Calculated properties

r2SCAN+rVV10 (on a learned potential's structures, which DFT didn't relax again where its forces were small, with any size correction from that potential's own relaxations) gives tetragonal AgCl₄Nd (No. 88) a migration energy for vacancy-mediated Cl diffusion along the most favorable pathway of 0.19 eV.
r²SCAN predicts that FeGe2 (I4/mcm) has a G of 88 GPa and a Young's modulus of 212 GPa.
r²SCAN predicts that orthorhombic AlCuS₄Zn₂ (No. 31) has a bulk modulus of 82 GPa.
r²SCAN predicts that triclinic BiGe₂O₆Tl (No. 2) has a bulk modulus of 36 GPa.
r2SCAN+rVV10 predicts that monoclinic OsRuTe₄ (No. 14) has a mass per unit volume of 10.07 g/cm^3, an E_hull (compound itself excluded from the hull) of 2 meV per atom and a cohesive energy E_c of 4.50 eV per atom.
r²SCAN predicts that orthorhombic Cu₂Ni₁₃V₃ (No. 65) (remark: the magnetic order is undecided) has a largest site-resolved magnetic moment of 0.56 Bohr magnetons, a magnetic polarization J of 0.10 T, an absolute spin polarisation at the Fermi level of 20 % and a ferromagnetic stabilization energy relative to the lowest competing magnetic order of 0.0 meV per magnetic atom.
r²SCAN gives cubic AuHg (No. 221) an E_form of 0.11 eV per atom.
HSE06+D3 predicts that rhombohedral CuF₂₄In₄Li₉ (No. 148) has a calculated smallest direct gap of 3.19 eV, a calculated electronic band gap E_g with SOC included of 3.18 eV, a mass per unit volume of 4.06 g/cm^3 and an E_hull (compound itself excluded from the hull) of 72 meV per atom.
r2SCAN, without spin-orbit coupling, over all directions gives CuMgBeAlS4 (Pc) an electron band mass of 0.36 m_e.
r2SCAN+D4 gives triclinic As₄S₃₀ (No. 1) a calculated smallest direct gap of 2.75 eV.
GGA-PBEsol predicts that the (010) surface of K2Pt8P (Amm2) has a specific surface energy of 1.19 J/m^2.
HSE gives monoclinic Mg₆O₃₂Te₃UZn₁₄ (No. 5) an E_form of -1.84 eV per atom.
r²SCAN gives monoclinic BeRb₂S₄Si (No. 15) a bulk modulus of 32 GPa.
r²SCAN predicts that rhombohedral O₁₇V₁₁ (No. 166) has a mass per unit volume of 3.87 g/cm^3, an E_hull (compound itself excluded from the hull) of 96 meV per atom, a cohesive energy E_c of 6.12 eV per atom and a density of states at the Fermi level of 0.53 per eV per atom.
r²SCAN gives Pb2YSbO6 (P21/c) an E_b (hydrogenic donor) of 2.2 meV, a donor Bohr radius of 53.5 Å and a static dielectric constant for point-charge screening of 61.8.
a learned potential, on slabs that it relaxed and DFT didn't predicts that tetragonal NTa₈Ti (No. 129) has a ⟨γ⟩_Wulff (MLIP-relaxed slabs, not DFT-relaxed) of 2.57 J/m^2, a Wulff area fraction of the main facet family from slabs relaxed with a machine-learning potential but not with DFT of 27 %, an equilibrium morphology flatness from MLFF-optimised slabs without DFT re-optimisation of 1.21, a Wulff shape elongation (MLIP-relaxed slabs, no DFT relaxation) of 1 and a Wulff particle sphericity Ψ (surface slabs relaxed by a machine-learning force field, not DFT) of 0.93.
r2SCAN+rVV10 predicts that tetragonal HNa₄P₄Pd₂ (No. 128) has a mass per unit volume of 4.06 g/cm^3, a cohesive energy E_c of 3.15 eV per atom and a density of states at the Fermi level of 0.516 per eV per atom.
HSE gives rhombohedral F₄₈LaV₁₅ (No. 148) a volume of 13.9 A^3/atom.
r²SCAN predicts that hexagonal Hf₃Si₃Ta₂ (No. 193) has an E_form of -0.78 eV per atom.
the study of adsorption in HSE06+D4 (starting from r2SCAN's structures) gives the (001) surface of ScCrO4Cl (C2/m) a HSE06-D4 adsorption energy of CO of -0.45 eV.
r²SCAN gives Sr2BiAlO6 (Fm-3m) a G of 98 GPa and a Young's modulus of 244 GPa.
GGA-PBEsol gives hexagonal TaTi₅ (No. 191) a volume of 16.7 A^3/atom.
r2SCAN+rVV10 gives the orthorhombic ClGaTe(010) surface (No. 29) an ionization potential of 6.98 eV.
r²SCAN predicts that orthorhombic Cu₅HgO₁₂V₂ (No. 34) has an E_form of -1.22 eV per atom.